La4Zn2O (I4/mmm) | MACE-MPA-0 (machine-learned potential) | formation energy -0.98 eV/atom
As1 Cs2 Na8 P3 Rb2 (#42) | rMS-RPBEl (remark: doubtful: it includes the strain energy of another functional's geometry) | formation energy -0.28 eV/atom
N12 Nb3 Ta5 (#6) | HSE06 hybrid DFT (remark: doubtful: it includes the strain energy of another functional's geometry) | formation energy -1.08 eV/atom
Ca1 O6 Pb2 Ru1 (#14) | AM05 (remark: doubtful: it includes the strain energy of another functional's geometry) | formation energy -1.47 eV/atom
Ca1 Mg4 O6 Sr1 (#5) | HSE06 hybrid DFT | formation energy -2.70 eV/atom
Ba1 Ga1 Zn3 (#107) | r2SCAN meta-GGA | formation energy -0.29 eV/atom
Mo1 Si2 Zr2 (#127) | r2SCAN meta-GGA | formation energy -0.85 eV/atom
As2 Ga4 In1 Sb3 (#160) | r2SCAN meta-GGA | formation energy -0.29 eV/atom
Cl12 In1 K2 Sc1 Zn2 (#5) | WC (remark: doubtful: it includes the strain energy of another functional's geometry) | formation energy -1.66 eV/atom
Ta6Ru5Rh (C2/m) | HSE06 hybrid DFT (remark: doubtful: it includes the strain energy of another functional's geometry) | formation energy -0.56 eV/atom
Mo1 N1 Ti1 (#129) | DFT (PBEsol) | formation energy -1.20 eV/atom
Ga3Al2As5 (C2/m) | HSE06 hybrid DFT (remark: doubtful: it includes the strain energy of another functional's geometry) | formation energy -0.13 eV/atom
Ag1 Hg3 O6 Sb1 (#167) | SevenNet-l3i5+D3(BJ) (machine-learned potential) | formation energy -0.67 eV/atom
WIr3 (Pmmn) | r2SCAN meta-GGA | formation energy -0.34 eV/atom
Co1 Ge2 Hf3 (#62) | HSE06 hybrid DFT (remark: doubtful: it includes the strain energy of another functional's geometry) | formation energy -0.59 eV/atom
Al6 As5 P1 (#8) | DFT-LDA | formation energy -0.52 eV/atom
La4Al3InO4 (I4mm) | MACE-MPA-0 (machine-learned potential) | formation energy -2.05 eV/atom
Co3 Ni1 O8 (#166) | r2SCAN meta-GGA (remark: doubtful: it includes the strain energy of another functional's geometry) | formation energy -0.97 eV/atom
Hf4 N5 Nb1 (#87) | SevenNet-l3i5 (machine-learned potential) | formation energy -1.65 eV/atom
L12 Ni₃Ge (#221) | DFT-LDA | formation energy -0.31 eV/atom [experimental value: formation enthalpy -117 kJ/mol]
B1 Cu1 O2 (#122) | HSE06 hybrid DFT | formation energy -1.59 eV/atom
Ga4 O8 Si1 (#12) | MACE-MPA-0 (machine-learned potential) | formation energy -2.17 eV/atom
MgSnO2 (Ama2) | r²SCAN+rVV10 | formation energy -1.96 eV/atom
Li₃NbO₄ (lithium orthoniobate) (#31) | HSE06 hybrid DFT | formation energy -2.55 eV/atom
Ni3 Ru4 (#12) | HSE06 hybrid DFT (remark: doubtful: it includes the strain energy of another functional's geometry) | formation energy 0.20 eV/atom
Al2 Ni2 Zn1 (#164) | PET-OMat-S (machine-learned potential) | formation energy -0.44 eV/atom
Ag1 In2 Mn1 Se4 (#121) | r2SCAN meta-GGA (remark: doubtful: it includes the strain energy of another functional's geometry) | formation energy -0.57 eV/atom
Ba1 O4 Sr3 (#38) | r2SCAN meta-GGA (remark: doubtful: two programs disagree under PBEsol) | formation energy -2.78 eV/atom
Au3Ag2BiIn2 (Fmmm) | HSE06 hybrid DFT | formation energy -0.04 eV/atom
Co3 Fe3 Hf4 Mn2 (#2) | HSE06 hybrid DFT (remark: doubtful: it includes the strain energy of another functional's geometry) | formation energy -0.02 eV/atom
Ni1 Zn3 Zr4 (#123) | DFT-LDA (remark: doubtful: it includes the strain energy of another functional's geometry) | formation energy -0.29 eV/atom
Al1 Cr1 Pt2 (#123) | HSE06 hybrid DFT | formation energy -0.84 eV/atom